First-principles data

BiMoN₃ (Cmcm), -3% equibiaxial strain in (001) / DFT-HSE06 (remark: without LO-TO splitting) / highest zone-center phonon frequency 934 cm-1
InGa₄As₅ (R3m) / rev-vdW-DF2 / theoretical band gap 0.0 eV; vs measured: Ga0.8In0.2As (alloy, F-43m): band gap 1.13 eV (film, 300 K, direct, epitaxial single crystal on (100) GaAs, n = 1e17 to 1e18 cm-3, electroreflectance)
CsTaO3 (Cmmm) / DFT-PBEsol / lowest optical phonon at the zone centre (negative if imaginary) -154.0 cm⁻¹ / mean electronic relative permittivity 5.418 / long-wavelength refractive index (mean over directions) 2.328
GdIr2Ga2 (I4/mmm), +1% uniaxial strain along [001] / PBEsol+U / density of states within about 0.2 eV of the Fermi level 0.497 states/eV per atom / spin polarisation near the Fermi level -4.91 % / largest spin moment on one atom 6.927 μB
K2HfRuO6 (Fm-3m) / SCAN (remark: doubtful: the run may have ended in a false, metastable or unconverged electronic or spin state) / density of states within about 0.2 eV of the Fermi level 0.518 states/eV per atom / largest spin moment on one atom 0.002 μB
In₆As₅Sb (Pmm2) / DFT-PBEsol / bulk modulus 53 GPa
CdZnGeSe₄ (I4̄), under uniaxial strain of -2.4% in the [100] direction / PET-MAD-S 1.6+D3(BJ) (machine-learned potential) / energy relative to the unstrained cell 1.103 meV/atom / uniaxial stress, positive in tension -0.623 GPa
SnGeS₄ (P2₁) / DFT-PBEsol (remark: doubtful) / hole mass (harmonic mean over directions) 1.511 m_e